formula	system	method	remark	result
one Cl atom on free-standing graphene with a divacancy whose 4 rim atoms each carry one H	-	RPBE-D3(0) on r2SCAN+rVV10 geometries	r2SCAN+rVV10 missed the one such barrier measured; partly strain, at r2SCAN+rVV10's lattice constant	energy relative to the free atom (at the transition state for passing through) 2.43 eV; energy relative to ½ Cl2 (at the transition state for passing through) 3.73 eV; energy relative to an adatom on the pristine sheet (at the transition state for passing through) 3.42 eV
one F atom on free-standing graphene with a divacancy whose 4 rim atoms are replaced by N	-	RPBE-D3(0) on r2SCAN+rVV10 geometries	r2SCAN+rVV10 missed the one such barrier measured; partly strain, at r2SCAN+rVV10's lattice constant	energy relative to the free atom (at the transition state for passing through) 0.50 eV; energy relative to ½ F2 (at the transition state for passing through) 1.48 eV; energy relative to an adatom on the pristine sheet (at the transition state for passing through) 2.03 eV
one F atom on free-standing monolayer 1H-WSe2 with two Se vacancies, one in each face and as close as they can be	-	HSE06-D3(BJ) on r2SCAN+rVV10 geometries	r2SCAN+rVV10 missed the one such barrier measured; bonds of the sheet break open; partly strain, at r2SCAN+rVV10's lattice constant	energy relative to the free atom (at the transition state for passing through) -1.75 eV; energy relative to ½ F2 (at the transition state for passing through) -0.99 eV; energy relative to an adatom on the pristine sheet (at the transition state for passing through) -0.50 eV
one Se atom on freestanding h-BN monolayer with a Stone–Thrower–Wales defect	relaxed defect asymmetric between its two sides, one designated the upper	r2SCAN+rVV10	r2SCAN+rVV10 missed the one such barrier measured; bonds of the sheet break open; new bonds form within the sheet; the atom heals the defect	energy relative to the free atom (at the transition state for passing through) 0.50 eV; energy relative to an adatom on the pristine sheet (at the transition state for passing through) 0.95 eV
single Cr adatom on suspended single-layer 1H-MoS2 containing one S vacancy in its upper face, at 2% biaxial tension	-	r2SCAN+rVV10	this method missed its lab check; the top is a crossing of two electronic states	energy relative to the free atom (at the transition state for passing through) 0.74 eV; energy relative to bulk Cr (at the transition state for passing through) 4.48 eV; energy relative to an adatom on the pristine sheet (at the transition state for passing through) 2.25 eV
one Zr atom on free-standing monolayer 1H-MoSe2 with O in place of one Se of the upper face	-	rev-vdW-DF2 on r2SCAN+rVV10 geometries	the same calculation in r2SCAN+rVV10 missed its lab check; the top is a crossing of two electronic states; the highest hop lies on one face, not in the crossing	energy relative to the free atom (at the transition state for passing through) -2.47 eV; energy relative to an adatom on the pristine sheet (at the transition state for passing through) 0.10 eV
one N atom on free-standing monolayer h-BN with a single B vacancy whose 3 rim atoms are replaced by O	-	rev-vdW-DF2 on r2SCAN+rVV10 geometries	r2SCAN+rVV10 missed the one such barrier measured; the highest hop lies on one face, not in the crossing; the top is a crossing of two spin states, not a saddle; changing places with one of the sheet's atoms may be far easier; partly strain, at r2SCAN+rVV10's lattice constant	energy relative to the free atom (at the transition state for passing through) 0.56 eV; energy relative to ½ N2 (at the transition state for passing through) 5.67 eV; energy relative to an adatom on the pristine sheet (at the transition state for passing through) 1.07 eV
one Y atom on substrate-free monolayer 1H-MoTe2 with an isolated O_Te point defect in the top Te sublayer	-	rev-vdW-DF2 on r2SCAN+rVV10 geometries	the same calculation in r2SCAN+rVV10 missed its lab check	energy relative to the free atom (at the transition state for passing through) -1.30 eV; energy relative to an adatom on the pristine sheet (at the transition state for passing through) 0.58 eV